LAK on r2SCAN geometries run on amorphous phase of In-Ga-Zn-O with 4:1:1 cation stoichiometry, O atom (bonded to 3 In and 1 Ga at 1.93 to 2.30 Å), pristine, quenched model 1 (remark: such values missed their lab check; a learned potential made the glass; the sign means little, as η is near 1) finished: C_Q (e²qQ/h) of ¹⁷O = -1.49 MHz
HSE06 on r2SCAN geometries run on underdense amorphous InGaZnO₄ of density 5.53 g/cm³, O atom (bonded to 1 In and 3 Zn; 3.17 Å from the defect) at an O vacancy holding one H (charge +1; as H on metal; the missing O was bonded to 1 Ga and 2 Zn; nearest metals Ga at 1.7 Å, Zn at 1.8 Å, Zn at 2.4 Å, Zn at 3.3 Å and Zn at 3.4 Å) (remark: such values missed their lab check; a learned potential made the glass) finished: C_Q (e²qQ/h) of ¹⁷O = 3.14 MHz
HSE06 on r2SCAN geometries run on amorphous phase of In-Ga-Zn-O with 2:1:1 cation stoichiometry, O atom (bonded to 4 In; 3.26 Å from the defect) at an O vacancy holding two H (charge +2; as one H on metal and a hydroxyl; the missing O was bonded to 1 In, 1 Ga and 1 Zn; nearest metals Ga at 1.8 Å, Zn at 2.1 Å, In at 2.1 Å, Ga at 3.0 Å and Zn at 3.6 Å) (remark: such values missed their lab check; a learned potential made the glass; includes a lasting rearrangement of the glass) finished: C_Q (e²qQ/h) of ¹⁷O = -1.40 MHz
HSE06 on r2SCAN geometries run on amorphous In-Ga-Zn oxide (In:Ga:Zn = 4:2:3), O atom (bonded to 2 In and 2 Zn; 2.53 Å from the defect) at interstitial H (charge -1; as H on metal; nearest metals In at 1.8 Å, In at 2.1 Å, Zn at 2.5 Å, Ga at 2.5 Å and Zn at 3.2 Å) (remark: such values missed their lab check; a learned potential made the glass; usually not the lowest form at this charge) finished: C_Q (e²qQ/h) of ¹⁷O = 2.88 MHz